Calculated properties

tetragonal FeScC$_2$ (100) surface (P4/nmm), 8.3 Å film / DFT-HSE06 (remark: doubtful: it includes the strain energy of another functional's geometry) / surface energy: 1.6 J/m²